First-principles data

We ran GGA-PBEsol on AlLiSe2 [P-3m1, No. 164] and found that its Debye temperature from elastic constants is 348.9 K.

We ran HSE06+D3(BJ) on SnS2 [R-3m] (+1.5% uniaxial strain along [1-100]) and found that its V/N is 21.9 Å³/atom.